First-principles data

| Crystal | Space group | Case | Method | Volume [Å³ per atom] |
|---|---|---|---|---|
| CaOs2Ge2 | I4/mmm | - | DFT-r2SCAN | 18.1 |
| Cu14MgHg6In13BS35 | P1 | - | r2SCANh | 21.6 |
| V6CrHg2 | I4/mmm | - | DFT-r2SCAN | 15.2 |
| LiZr3Ni2N | Fd-3m | - | DFT-PBEsol | 14.3 |
| ordered Ga0.5Al0.5SiCN | Pm | - | DFT-r2SCAN | 10.6 |
| Ba2GaNbO6 | Fm-3m | - | DFT-HSE06 | 13.0 |
| La2Ti3O9 | P-3c1 | - | DFT-r2SCAN | 12.5 |
| NaHf6N7 | P-3m1 | - | r2SCAN+rVV10 | 12.0 |
| Sc3Sb2N2 | R-3m | - | DFT-r2SCAN | 18.1 |
| Dy15H4O15F11 | Cm | - | DFT-r2SCAN | 12.9 |
| Ge12Si11 | Pm-3n | - | r2SCAN+rVV10 | 24.1 |
| La8PdTa6TeO32 | P1 | - | r2SCANh | 13.6 |
| Nb2Au | Cmme | - | DFT-r2SCAN | 17.8 |
| Co3Sn7 | Im-3m | - | DFT-r2SCAN | 19.3 |
| Fe3Si4O10(OH)2 | P1 | - | r2SCAN+U+rVV10 | 11.0 |
| Tl2Ag7Zn16Al7Te32 | Cmm2 | no spin | HSEsol | 29.5 |